Simulation summary

r2SCAN+rVV10 gives 6-atom Mn nucleus on a substrate-free MoS₂ monolayer with one S vacancy for every 16 top S sites (energetically best arrangement flat on the substrate) (remark: the program warned about an electronic state; its magnetic state differs between methods; the flat form isn't level) a minimum intra-cluster Mn-Mn bond length of 2.51 Å, a shortest interatomic distance to S in the surface of 2.40 Å, a net Bader charge of the cluster of 2.79 e, a cluster-projected net spin moment, Hirshfeld scheme of 0.5 μB and a cluster–support adhesion energy, E_adh (gas-phase cluster fixed in the adsorbed geometry as reference, positive for binding) of 7.66 eV.
r2SCAN+rVV10 gives a 5-atom Mn cluster on α-cristobalite SiO₂(101) at 4.9 F nm⁻² (energetically best arrangement flat on the substrate) (remark: the flat form may be barely stable, or a saddle; the flat form isn't level) a minimum intra-cluster Mn-Mn bond length of 2.53 Å, a shortest interatomic distance to O in the surface of 2.53 Å, a net Bader charge of the cluster of 0.24 e, a cluster-projected net spin moment, Hirshfeld scheme of 5.0 μB and a cluster–support adhesion energy, E_adh (gas-phase cluster fixed in the adsorbed geometry as reference, positive for binding) of 0.63 eV.
r2SCAN+rVV10 predicts that Mn_2 cluster on the hydroxylated (1̄11) surface of monoclinic HfO₂ with 2.3 nm⁻² terminal OH and 2.3 nm⁻² bridging OH (energetically best arrangement flat on the substrate) (remark: may include a change of the surface itself) has a minimum intra-cluster Mn-Mn bond length of 2.63 Å, a shortest interatomic distance to O in the surface of 2.08 Å, a net Bader charge of the cluster of 0.81 e, a cluster-projected net spin moment, Hirshfeld scheme of 0.1 μB and a cluster–support adhesion energy, E_adh (gas-phase cluster fixed in the adsorbed geometry as reference, positive for binding) of 3.14 eV.